Calculated properties

1. orthorhombic Sr$_{6}$MgAg$_{5}$ in Immm, No. 71: DFT (r2SCAN) imaginary part of the interband dielectric function at 0.5 eV 23, imaginary part of the interband dielectric function at 0.75 eV 12, imaginary part of the interband dielectric function at 1 eV 6.8, imaginary part of the interband dielectric function at 1.25 eV 4.1, imaginary part of the interband dielectric function at 1.5 eV 3.7, imaginary part of the interband dielectric function at 2 eV 6.9